DFT results

| Formula | Symmetry | System | Theory | ω at 50% κ$_{ph}$ accumulation (100 nm grains) [cm-1] | ω at 90% κ$_{ph}$ accumulation (100 nm grains) [cm-1] |
|---|---|---|---|---|---|
| FeHfSbO6 | P42nm | at 600 K | r²SCAN+U | 83 | 269 |
| β-SrAl$_2$O$_4$ | P6$_3$, #173 | at 300 K | r²SCAN | 90 | 522 |
| CuP$_2$ | P2$_1$/c, #14 | at 600 K | r²SCAN | 53 | 175 |
| Zr$_3$SnO$_8$ | P-43m, #215 | at 600 K | r²SCAN | 143 | 358 |
| LaTi(PO$_4$)$_2$ | C2, #5 | at 300 K | r²SCAN+U | 80 | 335 |
| Cu$_2$Cr$_3$HfS$_8$ | Pmna, #53 | at 300 K | r²SCAN | 52 | 157 |
| FrCaH$_3$ | Pm-3m, #221 | at 300 K | r²SCAN | 134 | 169 |
| Ba$_2$BiAlO$_6$ | Fm-3m, #225 | at 600 K | r²SCAN | 85 | 318 |
| TlSc$_3$(BO$_3$)$_4$ | R32, #155 | at 600 K | r²SCAN | 116 | 348 |
| BaMn$_2$Sb$_2$ | I4/mmm, #139 | at 300 K | r²SCAN+rVV10 | 55 | 126 |
| MoSeCl$_3$ | C2/c, #15 | at 300 K | r²SCAN+U+rVV10 | 29 | 98 |
| RhSF | P3m1, #156 | at 300 K | r²SCAN+rVV10 | 109 | 179 |
| Cs2Ni3S4 | P63/mmc | at 600 K | r²SCAN+rVV10 | 48 | 170 |
| Ba$_2$S$_3$ | I4$_1$md, #109 | at 300 K | r²SCAN+rVV10 | 50 | 140 |
| ZnNiFe$_4$O$_8$ | R3m, #160 | at 600 K | r²SCAN+U | 87 | 238 |
| Ba$_2$ZrTe$_2$S$_2$ | I4/mmm, #139 | at 600 K | r²SCAN+rVV10 | 61 | 191 |
| ZnMn2O4 | I41/amd | at 300 K | r²SCAN+U | 98 | 330 |
| Ba2ZnIrO6 | Fm-3m, cubic | at 300 K | r²SCAN | 84 | 202 |
| BaNdInO4 | P21/c | at 300 K | r²SCAN | 47 | 278 |
| CsMnP | P4/nmm | at 600 K | r²SCAN+rVV10 | 48 | 159 |
| Ag$_2$MgSiSe$_4$ | I-42m, #121 | at 300 K | r²SCAN+rVV10 | 61 | 166 |
| BaGaAlS$_4$ | P4/nbm, #125 | at 300 K | r²SCAN+rVV10 | 88 | 208 |
| Mo$_2$C | P-31m, #162 | at 600 K | r²SCAN | 114 | 227 |
| Ba4YMn3O12 | R-3m | at 600 K | r²SCAN+U | 66 | 254 |
| Ca$_2$MgRuO$_6$ | P2$_1$/c, #14 | at 600 K | r²SCAN | 86 | 308 |
| Zn$_2$(PO$_4$)(OH) | P-1, #2 | at 300 K | r²SCAN | 61 | 186 |
| KV(SO$_4$)$_2$ | R-3, #148 | at 600 K | r²SCAN+U | 89 | 450 |
| MgCdSi2As4 | I-4 | at 300 K | r²SCAN | 58 | 149 |
| CaVF$_4$ | C2/c, #15 | at 300 K | r²SCAN+U | 86 | 283 |
| BaGeB$_2$Se$_6$ | P1, #1 | at 600 K | r²SCAN | 38 | 131 |
| ScO$_2$ | C2/m, #12 | at 600 K | r²SCAN | 174 | 348 |
| SmCuS$_2$ | P2$_1$/c, #14 | at 300 K | r²SCAN | 44 | 130 |